DFT results

Q: What does HSE06 give for Fr5CuO2Te (space group P4/mmm, No. 123) (under biaxial strain of -2% in the (110) plane)?
A: The volume is 39.5 Å³/atom.